Q: What does DFT-PBEsol give for La4PdAg3(110) (space group P4/mmm, no. 123) (film 10.6 angstroms in thickness)?
A: The specific surface energy is 0.81 J m-2.

Task: estimate the MACE-MPA-0 (machine-learned potential) result for MgAl2GeO6(001) (space group C2/c, no. 15) (film 10.0 angstroms in thickness).
Answer: specific surface energy 0.95 J m-2

Task: estimate the HSE03 result for Ni2CuAl5(11-20) (space group R3m, no. 160) (film 6.9 angstroms in thickness) (remark: doubtful: it includes the strain energy of another functional's geometry).
Answer: specific surface energy 1.32 J m-2

Q: What does r2SCAN+rVV10 give for the (110) surface of TaMnFeSn (space group F-43m) (12.9 Å film)?
A: The specific surface energy is 1.69 J m-2.

Task: estimate the vdW-DF-cx result for the (100) surface of PdAu4Ag3 (space group I4/mmm) (4.0 Å film) (remark: doubtful: it includes the strain energy of another functional's geometry).
Answer: specific surface energy 1.55 J m-2

Task: estimate the DFT-HSE06 result for Cd3ZnS4(11-20) (space group R3m, no. 160) (film 10.1 angstroms in thickness).
Answer: specific surface energy 0.37 J m-2

Task: estimate the WC result for the (100) surface of K3F2Br (space group Immm) (4.3 Å film).
Answer: specific surface energy 0.30 J m-2

Q: What does PBEsol+D3(BJ) give for Ag2Se(010) (space group Pnma, no. 62) (film 9.6 angstroms in thickness) (remark: doubtful: it includes the strain energy of another functional's geometry)?
A: The specific surface energy is 0.64 J m-2.

Q: What does DFT-PBEsol give for Cs2RbAsF6(110) (space group Fm-3m, no. 225) (film 13.3 angstroms in thickness)?
A: The specific surface energy is 0.17 J m-2.

Task: estimate the DFT-HSE06 result for CoPtPdNi(100) (space group I-4m2, no. 119) (film 5.6 angstroms in thickness) (remark: doubtful: it includes the strain energy of another functional's geometry).
Answer: specific surface energy 1.64 J m-2

Q: What does DFT-PBEsol give for ScFe4As2(100) (space group P4_2/mnm, no. 136) (film 10.4 angstroms in thickness)?
A: The specific surface energy is 2.04 J m-2.

Task: estimate the DFT-PBEsol result for Ti2FeIr(110) (space group Fm-3m, no. 225) (film 6.4 angstroms in thickness).
Answer: specific surface energy 2.43 J m-2

Q: What does DFT-HSE06 give for IrCo2NiGa4(11-20) (space group R-3m, no. 166) (film 6.2 angstroms in thickness) (remark: doubtful: it includes the strain energy of another functional's geometry)?
A: The specific surface energy is 1.28 J m-2.

Task: estimate the PET-OMat-S (machine-learned potential) result for Pd5Au7(100) (space group C2/m, no. 12) (film 19.3 angstroms in thickness).
Answer: specific surface energy 1.16 J m-2

Q: What does DFT-r2SCAN give for InGeTe3(010) (space group P2_1/m, no. 11) (film 6.4 angstroms in thickness)?
A: The specific surface energy is 0.31 J m-2.

Q: What does r2SCAN+rVV10 give for SrFeRhAs2(100) (space group I-4m2, no. 119) (film 4.0 angstroms in thickness) (remark: doubtful: it includes the strain energy of another functional's geometry)?
A: The specific surface energy is 1.02 J m-2.

Task: estimate the DFT-PBEsol result for MnSn(10-11) (space group P6/mmm, no. 191) (film 7.4 angstroms in thickness).
Answer: specific surface energy 1.62 J m-2

Task: estimate the DFT-r2SCAN result for Nb2CN(100) (space group Imm2, no. 44) (film 7.4 angstroms in thickness).
Answer: specific surface energy 2.87 J m-2

Task: estimate the DFT-PBEsol result for Sc2Cu2In(100) (space group P4/mbm, no. 127) (film 14.3 angstroms in thickness).
Answer: specific surface energy 1.64 J m-2

Task: estimate the DFT-r2SCAN result for ScPdAuAg(100) (space group I-4m2, no. 119) (film 8.0 angstroms in thickness).
Answer: specific surface energy 1.45 J m-2

Task: estimate the PET-OMat-S+D3(BJ) (machine-learned potential) result for RhAsS(010) (space group Pca2_1, no. 29) (film 17.3 angstroms in thickness).
Answer: specific surface energy 1.78 J m-2

Q: What does r2SCAN+rVV10 give for TaRhNiZn(100) (space group I-4m2, no. 119) (film 7.7 angstroms in thickness)?
A: The specific surface energy is 2.71 J m-2.

Task: estimate the BEEF-vdW result for the (110) surface of CoCuInBi (space group Pmc21) (6.4 Å film) (remark: doubtful: it includes the strain energy of another functional's geometry).
Answer: specific surface energy 0.43 J m-2

Task: estimate the PET-OMat-S (machine-learned potential) result for Hg2SiS4(101) (space group I-42m, no. 121) (film 5.0 angstroms in thickness).
Answer: specific surface energy 0.06 J m-2

Task: estimate the LDA+U result for CoI2O6(001) (space group P2_1, no. 4) (film 9.3 angstroms in thickness) (remark: doubtful: it includes the strain energy of another functional's geometry).
Answer: specific surface energy 1.02 J m-2

Q: What does AM05 give for Fe3Co4(001) (space group I4/mmm, no. 139) (film 9.8 angstroms in thickness) (remark: doubtful: it includes the strain energy of another functional's geometry)?
A: The specific surface energy is 2.97 J m-2.

Task: estimate the DFT-r2SCAN result for ZrNbSb(001) (space group I4/mmm, no. 139) (film 14.9 angstroms in thickness).
Answer: specific surface energy 1.01 J m-2

Task: estimate the WC result for La5NS4(100) (space group I4/mmm, no. 139) (film 8.1 angstroms in thickness) (remark: doubtful: it includes the strain energy of another functional's geometry).
Answer: specific surface energy 1.08 J m-2

Task: estimate the DFT-PBEsol result for HgSnBi2(11-20) (space group R-3m, no. 166) (film 4.4 angstroms in thickness).
Answer: specific surface energy 0.34 J m-2

Q: What does DFT-PBEsol give for Pd2Ni(001) (space group I4/mmm, no. 139) (film 21.8 angstroms in thickness)?
A: The specific surface energy is 1.81 J m-2.

Task: estimate the WC result for SrMgAgZn(11-20) (space group R3m, no. 160) (film 7.0 angstroms in thickness) (remark: doubtful: it includes the strain energy of another functional's geometry).
Answer: specific surface energy 0.91 J m-2

Q: What does DFT-r2SCAN give for Ag5Cu2(11-20) (space group R-3m, no. 166) (film 7.0 angstroms in thickness)?
A: The specific surface energy is 1.11 J m-2.